Simulation summary

Crystal  Method  Energy from the start [eV]
bulk Si with 1 B, 1 O and 1 H added and 2 Si removed (configuration 016681)  r2SCAN  -0.41